Q: What does PBEsol give for interstitial Pt in diamond-cubic Ge (Fd-3m) (neutral) (remark: from a small supercell, whose images affect the defect strongly)?
A: The d_Pt–Ge (6 nearest Ge) is 2.51 angstrom.